First-principles data

formula & symmetry & system & functional & remark & result \\
\hline
As$_{2}$B$_{3}$InP$_{2}$ & Amm2 & neutral P antisite on the As site, 72-atom supercell, referenced to the pure elements & SevenNet-l3i5 (machine-learned potential) & - & defect formation energy -0.65 eV \\
Th2N2Se & P-3m1 & Te substituting for Se, 1 in 6 & mBEEF & doubtful: it includes the strain energy of another functional's geometry & substitution energy E$_{sub}$ 1.18 eV \\
AsCoNi (110) & F$\bar{4}$3m & 5.7 Å thick layer & HSE06 hybrid DFT & - & electronic density of states near the Fermi level (within about 0.2 eV) 0.305 states/eV per atom \\
barium magnesium tetrafluoride (010) & Cmc2$_{1}$ & 7.3 Å thick layer & r2SCAN meta-GGA & - & EA 1.08 eV \\
Ag$_{6}$Al (11$\bar{2}$0) & R$\bar{3}$ & 11.3 Å thick layer & DFT-LDA & - & work function Φ 4.58 eV \\
Ti6PtAu & Pm-3 & Zn substituting for Au, 1 in 4 & HSEsol & - & electronic density of states near the Fermi level (within about 0.4 eV) 0.755 states/eV per atom \\
Rh3Pt5 & C2 & neutral Pt vacancy (next to 8 Pt and 4 Rh), 32-atom cell, Rh-rich & WC & doubtful: it includes the strain energy of another functional's geometry & defect formation energy 1.53 eV \\
Ag$_{3}$Pt$_{13}$ & P$\bar{6}$m2 & neutral Pt vacancy (next to 2 Ag and 10 Pt), 48-atom cell, Pt-rich growth conditions & r2SCAN+rVV10+SOC & doubtful: it includes the strain energy of another functional's geometry & defect formation energy 1.31 eV \\
As$_{2}$Ga$_{3}$N & C222$_{1}$ & neutral N vacancy, 24-atom supercell, referenced to the pure elements & TM & doubtful: it includes the strain energy of another functional's geometry & defect formation energy 2.03 eV \\
GdInIr & P31m & Co on the Ir site (next to 6 Gd and 3 In), 1 of 9 replaced & DFT (PBEsol) & - & lattice parameter a 7.412 Å; c-axis lattice parameter 3.945 Å; average distance from the dopant site to its 9 nearest neighbors 2.909 Å; volume change per atom -0.573 % \\
Sr2MgRhO6 & R-3 & S substituting for O, 1 in 18 & MACE-MPA-0 (machine-learned potential) & not the ground state & substitution energy E$_{sub}$ 2.53 eV \\
Ba3ScSn2O9 & P-3m1 & S substituting for O (next to 2 Sn), 1 in 18 & DFT (PBEsol) & - & substitution energy E$_{sub}$ 2.89 eV \\